DFT results

| Formula | Case | Theory | Remark | Electronic energy of the quartet relative to the doublet [eV] |
|---|---|---|---|---|
| gaseous Mo(NtBu)(NH2)2⁻ | doublet, anion of: diamido(tert-butylimido)molybdenum | B2GP-PLYP-D3(BJ)//ωB97X-D3(BJ) | - | 0.58 |
| gaseous Ir(OMe)2 | name: dimethoxoiridium | r2SCAN-D4//ωB97X-D3(BJ) | a ground state's spin is unsure | 0.21 |
| gaseous OsS2⁻ | doublet, anion of: osmium disulfide | r2SCAN-D4//ωB97X-D3(BJ) | - | 0.23 |
| gaseous Mo(cod)(CO)2⁻ | doublet, anion of: dicarbonyl(1,5-cyclooctadiene)molybdenum | ωB97M-V//ωB97X-D3(BJ) | - | 0.36 |
| gaseous RuO⁺ | doublet, cation of: ruthenium monoxide | ωB97M-V//ωB97X-D3(BJ) | a ground state's spin is unsure | 0.01 |
| gaseous TiF(NH2)⁻ | doublet, anion of: amidofluorotitanium | PBE0-D3(BJ)//ωB97X-D3(BJ) | - | 0.20 |
| gaseous Mo(CO)(CNMe)⁻ | doublet, anion of: carbonyl(methyl isocyanide)molybdenum | B2GP-PLYP-D3(BJ)//ωB97X-D3(BJ) | spin-contaminated | 0.55 |
| gaseous RhCl⁻ | doublet, anion of: rhodium monochloride | ωB97M-V//ωB97X-D3(BJ) | spin-contaminated | 0.23 |